Computed values

compound	space group	system	theory	atomic volume [Å3/atom]
HgMgSeTe	R3m	-	PBE	33
tetragonal rhenium nitride tetrachloride	I4	+2.4% strain applied along the [001] axis	r²SCAN+rVV10	23